Simulation summary

- hydrogen interstitial defect in amorphous In-Ga-Zn oxide of metal composition In:Ga:Zn = 4:2:3, sample #1, 168 atoms: HSE06 (relaxed in HSE06) + transition-state theory with r2SCAN prefactors (remark: a learned potential made the glass; the activation energy is too high, to judge by measurements) log10 of the pre-exponential factor of the diffusion coefficient in cm²/s, q = +1, from 100 to 400 °C -0.2
- splitting of surface-bound SiBr$_{2}$I into surface-bound SiBrI and one bromine adatom on the silicon/titanium-terminated (131) face of C54 TiSi$_{2}$ (a-axis shortest, c-axis longest): r2SCAN+rVV10//rev-vdW-DF2 (remark: the same calculation in rev-vdW-DF2 missed its lab check) energy barrier for the surface reaction from the adsorbed initial state 0.16 eV